Computed values

| Compound | System | Functional | Remark | Result |
|---|---|---|---|---|
| bare Ir(111) | Si atom (in Cl2Si; bonded to 2 Cl, and to 3 Ir of the surface) of reacted SiH2Cl2 (split into Cl2Si (on Ir) and 2 × H (on Ir)), coverage 0.98 per nm² | RPBE ΔSCF on r2SCAN+rVV10 geometries | not checked against measurements; other products may be lower | vacuum-referenced Si 2p3/2 binding-energy shift (work function of the adsorbate-free surface added) vs. gas-phase SiH$_{2}$Cl$_{2}$ (Si bonded to 2 H and 2 Cl) -2.70 eV |
| bare α-Al2O3(0001) | Si atom (in C3H9Si; bonded to 3 C, and to O of the surface) of the adsorbed product of the step SiMe3(NMe2) → SiMe3* + NMe2*, coverage 0.73 per nm² | r2SCAN ΔSCF on r2SCAN+rVV10 geometries | not checked against measurements; the product may have lower forms | Si 2p3/2 binding energy shift with respect to Si bound to one N and 3 C in gaseous (dimethylamino)trimethylsilane -0.47 eV; initial-state part of the Si 2p3/2 shift (relative to Si bonded to N and 3 C in gaseous SiMe3(NMe2)) 0.37 eV; final-state (screening) part of the Si 2p3/2 shift (relative to Si bonded to N and 3 C in gaseous SiMe3(NMe2)) -0.84 eV |